aqueous Si-Br bond breaking on post-halogen-etch Si (SiH(SiH3)2-Br cluster) with HF as the attacking species, 3 further explicit waters, etchant at 1 mol/L, direct path with no adduct | PBE0-D3(BJ)/SMD//B3LYP-D4 (remark: this method missed its lab check; rough, as its top isn't a saddle) | free energy of activation ΔG_act (25 °C, max. rise from reactants or any prior minimum) 32.5 kJ/mol | log10 of the pseudo-first-order Eyring rate constant per bond in s⁻¹ at 25 °C and 1 mol/L etchant 7.1
the aqueous cleavage of the Al-N bond of Al(OH)2(H2O)-NHAl(OH)2(H2O) (a cluster model of AlN) by HO2⁻ (keeping its O-O bond), 3 further explicit waters, etchant at 1 mol/L, a path on which the metal first binds the new group | PBE0-D3(BJ)/SMD//B3LYP-D4 (remark: this method missed its lab check; the metal has fewer neighbors than in many solids, so may react far more easily than its film; the metal may hold too few waters; ωB97M-V's barriers on metals are below measured ones; forms with a further bridge, which can be much lower, were left out) | free energy of activation ΔG_act (25 °C, max. rise from reactants or any prior minimum) 70.7 kJ/mol | log10 of the pseudo-first-order Eyring rate constant per bond in s⁻¹ at 25 °C and 1 mol/L etchant 0.4
oxidative attack of aqueous H2O2, together with NH3, on the Si–Ge bond of the SiGe model cluster Si(GeH3)(OH)2-GeH3, 3 further explicit waters, etchant at 1 mol/L, its parts already together, multistep oxidation | ωB97M-V/C-PCM//B3LYP-D4 (remark: this method missed its lab check; ωB97M-V's barriers for Ge and SiGe are far above those from measured etch rates) | free energy of activation ΔG_act (25 °C, max. rise from reactants or any prior minimum) 42.8 kJ/mol | log10 of the Eyring rate constant per bond (s⁻¹) at 25 °C and 1 M preassociated etchant 5.3
the aqueous cleavage of the Si-O bond of SiF3-OGe(OH)3 (a cluster model of SiGe's oxide) by HF2⁻, 3 further explicit waters, etchant at 1 mol/L, an alternative to the lowest path found, associative path | r2SCAN-D4/SMD//B3LYP-D4 (remark: this method missed its lab check; rough, as a constrained structure stands in for a saddle) | free energy of activation ΔG_act (25 °C, max. rise from reactants or any prior minimum) 23.5 kJ/mol
aqueous cleavage of the Si-N bond of Si(NHSiH3)3-NH2 (a cluster model of silicon nitride) by water (helped by acetic acid), 3 further explicit waters, etchant at 1 mol/L, an alternative to the lowest path found, associative path | ωB97M-V/C-PCM//B3LYP-D4 (remark: this method missed its lab check; ωB97M-V's Si-N barriers are far below those from measured etch rates) | free energy of activation ΔG_act (25 °C, max. rise from reactants or any prior minimum) 52.4 kJ/mol
aqueous reaction of HCl with [Al(OH)3-NH2]⁻, a cluster representing AlN in base, to break the Al-N bond, 3 further explicit waters, etchant at 1 mol/L, its parts already together, a path on which the metal first binds the new group | PBE0-D3(BJ)/SMD//B3LYP-D4 (remark: this method missed its lab check; the metal has fewer neighbors than in many solids, so may react far more easily than its film; the metal may hold too few waters; ωB97M-V's barriers on metals are below measured ones) | free energy of activation ΔG_act (25 °C, max. rise from reactants or any prior minimum) 45.3 kJ/mol | log10 of the Eyring rate constant per bond (s⁻¹) at 25 °C and 1 M preassociated etchant 4.9
the aqueous oxidation of the Si-Ge bond of SiHF2-GeH3 (a cluster model of SiGe) by peracetic acid, 3 further explicit waters, etchant at 1 mol/L, multistep oxidation | ωB97M-V/C-PCM//B3LYP-D4 (remark: this method missed its lab check; ωB97M-V's barriers for Ge and SiGe are far above those from measured etch rates) | free energy of activation ΔG_act (25 °C, max. rise from reactants or any prior minimum) 60.7 kJ/mol | log10 of the pseudo-first-order Eyring rate constant per bond in s⁻¹ at 25 °C and 1 mol/L etchant 2.2
aqueous oxidation of the Si-Si bond of SiH-Si at a corner of a ten-atom cage cut from silicon and capped with H, as on a (111) face (a cluster model of silicon) by H2O2, 3 further explicit waters, etchant at 1 mol/L, one-step oxidation | ωB97M-V/SMD//B3LYP-D4 (remark: this method missed its lab check) | free energy of activation ΔG_act (25 °C, max. rise from reactants or any prior minimum) 120.9 kJ/mol | log10 of the pseudo-first-order Eyring rate constant per bond in s⁻¹ at 25 °C and 1 mol/L etchant -8.4 | common logarithm of the per-bond second-order rate constant k2 in L mol⁻¹ s⁻¹ (Eyring theory, 25 °C, infinite dilution) -8.4
Si–Si oxidation by HO2⁻(aq) in silicon modeled as the SiH2(OH)-SiH2F cluster, 3 further explicit waters, etchant at 1 mol/L, multistep oxidation | DLPNO-CCSD(T)/CBS//B3LYP-D4 plus ωB97M-V/SMD solvation (remark: this method missed its lab check) | free energy of activation ΔG_act (25 °C, max. rise from reactants or any prior minimum) 29.5 kJ/mol | log10 of the pseudo-first-order Eyring rate constant per bond in s⁻¹ at 25 °C and 1 mol/L etchant 7.6
HF attack on cyclic Si(OH)2O(SiH2O)2 (a molecular model of strained SiO2) in aqueous solution with cleavage of the Si–O bond at Si(OH)2-O, 3 further explicit waters, etchant at 1 mol/L, associative path | ωB97M-V/C-PCM//B3LYP-D4 (remark: this method missed its lab check) | free energy of activation ΔG_act (25 °C, max. rise from reactants or any prior minimum) 62.8 kJ/mol | log10 of the pseudo-first-order Eyring rate constant per bond in s⁻¹ at 25 °C and 1 mol/L etchant 1.8
F⁻-induced rupture of the Si–Si bond in the model silicon cluster SiH(SiH3)2-SiH3 in water with NH4⁺ present, 3 further explicit waters, etchant at 1 mol/L, its parts already together, associative path | r2SCAN-D4/SMD//B3LYP-D4 (remark: this method missed its lab check) | free energy of activation ΔG_act (25 °C, max. rise from reactants or any prior minimum) 131.6 kJ/mol | log10 of the Eyring rate constant per bond (s⁻¹) at 25 °C and 1 M preassociated etchant -10.3
aqueous Ge–Te oxidation reaction between H2O2 and the GeH2(OH)–TeGeH3 molecular cluster model of GeTe, 3 further explicit waters, etchant at 1 mol/L, an alternative to the lowest path found, multistep oxidation | ωB97M-V/SMD//B3LYP-D4 (remark: this method missed its lab check; probably too high, as this functional overestimates saddles with a long O-O bond) | free energy of activation ΔG_act (25 °C, max. rise from reactants or any prior minimum) 123.3 kJ/mol
Si–Ge bond cleavage in SiHF2-GeH3 (a cluster model of SiGe) by OH⁻ in aqueous solution, 3 further explicit waters, etchant at 1 mol/L, an alternative to the lowest path found, associative path | LC-ωPBE-D3(BJ)/SMD//B3LYP-D4 (remark: this method missed its lab check; rough, as a constrained structure stands in for a saddle; ωB97M-V's barriers for Ge and SiGe are far above those from measured etch rates) | free energy of activation ΔG_act (25 °C, max. rise from reactants or any prior minimum) 51.2 kJ/mol
aqueous cleavage of the Si-N bond of Si(NH2)2-NH in the ring Si(NH2)2NH(SiH2NH)2 (a cluster model of silicon nitride) by F⁻, 3 further explicit waters, etchant at 1 mol/L, associative path | ωB97M-V/SMD//B3LYP-D4 (remark: this method missed its lab check; ωB97M-V's Si-N barriers are far below those from measured etch rates) | free energy of activation ΔG_act (25 °C, max. rise from reactants or any prior minimum) 78.5 kJ/mol | log10 of the pseudo-first-order Eyring rate constant per bond in s⁻¹ at 25 °C and 1 mol/L etchant -1.0 | common logarithm of the per-bond second-order rate constant k2 in L mol⁻¹ s⁻¹ (Eyring theory, 25 °C, infinite dilution) -1.0
aqueous cleavage of the Ga-O bond of Ga(OH)2(H2O)-OSn(OH)3 (a cluster model of an oxide of In, Ga, Zn or Sn, such as IGZO or ITO) by H2O2 (keeping its O-O bond), 3 further explicit waters, etchant at 1 mol/L, a path on which the metal first binds the new group | LC-ωPBE-D3(BJ)/SMD//B3LYP-D4 (remark: this method missed its lab check; the metal has fewer neighbors than in many solids, so may react far more easily than its film; the metal may hold too few waters; ωB97M-V's barriers on metals are below measured ones; forms with a further bridge, which can be much lower, were left out) | free energy of activation ΔG_act (25 °C, max. rise from reactants or any prior minimum) 60.2 kJ/mol | log10 of the pseudo-first-order Eyring rate constant per bond in s⁻¹ at 25 °C and 1 mol/L etchant 2.2
B-O bond cleavage in B(OH)F-OSi(OH)3 (a borosilicate glass cluster model) by HF with H3O⁺ in aqueous solution, 3 further explicit waters, etchant at 1 mol/L, its parts already together, associative path | PBE0-D3(BJ)/SMD//B3LYP-D4 (remark: this method missed its lab check; rough, as its top isn't a saddle) | ΔG‡ at 25 °C (maximum rise in G from the reactants or any prior on- or off-path minimum) 44.7 kJ/mol | log10 of the Eyring rate constant per bond (s⁻¹) at 25 °C and 1 M preassociated etchant 5.0
the aqueous cleavage of the In-O bond of In(OH)2(H2O)-OGa(OH)2(H2O) (a cluster model of an oxide of In, Ga, Zn or Sn, such as IGZO or ITO) by HCl, 3 further explicit waters, etchant at 1 mol/L, its parts already together, a path on which the metal first binds the new group | ωB97M-V/SMD//B3LYP-D4 (remark: this method missed its lab check; the metal has fewer neighbors than in many solids, so may react far more easily than its film; the metal may hold too few waters; ωB97M-V's barriers on metals are below measured ones; forms with a further bridge, which can be much lower, were left out) | free energy of activation ΔG_act (25 °C, max. rise from reactants or any prior minimum) 38.6 kJ/mol | log10 of the Eyring rate constant per bond (s⁻¹) at 25 °C and 1 M preassociated etchant 6.0
aqueous Zr–N bond cleavage by H2O in Zr(OH)3-NH2 (oxidized Zr nitride surface cluster), 3 further explicit waters, in pure water, hydrolysis | ωB97M-V/C-PCM//B3LYP-D4 (remark: this method missed its lab check; the metal has fewer neighbors than in many solids, so may react far more easily than its film; the metal may hold too few waters; ωB97M-V's barriers on metals are below measured ones) | free energy of activation ΔG_act (25 °C, max. rise from reactants or any prior minimum) 54.3 kJ/mol | per-bond log10 TST rate (rate in s⁻¹) in water alone at T = 25 °C 3.3
aqueous oxidation of the Si-H bond of Si-H on the dimer of a nine-atom cage cut from Si(100) and capped with H (a cluster model of silicon) by H2O2, 3 further explicit waters, etchant at 1 mol/L, an alternative to the lowest path found, one-step oxidation | ωB97M-V/C-PCM//B3LYP-D4 (remark: this method missed its lab check; probably too high, as this functional overestimates saddles with a long O-O bond) | free energy of activation ΔG_act (25 °C, max. rise from reactants or any prior minimum) 175.4 kJ/mol
the aqueous cleavage of the Si-O bond of Si(OH)2-O in the ring Si(OH)2O(SiH2O) (a cluster model of strained SiO2) by F⁻, 3 further explicit waters, etchant at 1 mol/L, associative path | DLPNO-CCSD(T)/CBS//B3LYP-D4 plus ωB97M-V/SMD solvation (remark: this method missed its lab check) | free energy of activation ΔG_act (25 °C, max. rise from reactants or any prior minimum) 28.6 kJ/mol | log10 of the pseudo-first-order Eyring rate constant per bond in s⁻¹ at 25 °C and 1 mol/L etchant 7.8
Si-Br cleavage reaction between the OH⁻ anion and halogen-etched silicon in aqueous media (cluster model: SiH(SiH3)2-Br), 3 further explicit waters, etchant at 1 mol/L, direct path with no adduct | PBE0-D3(BJ)/SMD//B3LYP-D4 (remark: this method missed its lab check; rough, as its top isn't a saddle) | free energy of activation ΔG_act (25 °C, max. rise from reactants or any prior minimum) 38.0 kJ/mol | log10 of the pseudo-first-order Eyring rate constant per bond in s⁻¹ at 25 °C and 1 mol/L etchant 6.1
H3O⁺-mediated Sc–O bond hydrolysis in Sc(OH)2(H2O)–OSc(OH)2(H2O) (Sc2O3 cluster model) in aqueous solution, 3 further explicit waters, etchant at 1 mol/L, hydrolysis | PBE0-D3(BJ)/SMD//B3LYP-D4 (remark: this method missed its lab check; the metal has fewer neighbors than in many solids, so may react far more easily than its film; the metal may hold too few waters; ωB97M-V's barriers on metals are below measured ones; forms with a further bridge, which can be much lower, were left out) | free energy of activation ΔG_act (25 °C, max. rise from reactants or any prior minimum) 52.4 kJ/mol | log10 of the pseudo-first-order Eyring rate constant per bond in s⁻¹ at 25 °C and 1 mol/L etchant 3.6
Ge-Ge scission by OH⁻(aq) (Ge model cluster: GeH2F-GeH3), 3 further explicit waters, etchant at 1 mol/L, associative path | LC-ωPBE-D3(BJ)/SMD//B3LYP-D4 (remark: this method missed its lab check; ωB97M-V's barriers for Ge and SiGe are far above those from measured etch rates) | free energy of activation ΔG_act (25 °C, max. rise from reactants or any prior minimum) 89.4 kJ/mol | log10 of the pseudo-first-order Eyring rate constant per bond in s⁻¹ at 25 °C and 1 mol/L etchant -2.9
Si-Si bond scission by HF2⁻(aq) across the SiH-Si dimer of the H-passivated Si9 cage cut from Si(100) to model silicon, 3 further explicit waters, etchant at 1 mol/L, associative path | r2SCAN-D4/SMD//B3LYP-D4 (remark: this method missed its lab check) | free energy of activation ΔG_act (25 °C, max. rise from reactants or any prior minimum) 76.4 kJ/mol | log10 of the pseudo-first-order Eyring rate constant per bond in s⁻¹ at 25 °C and 1 mol/L etchant -0.6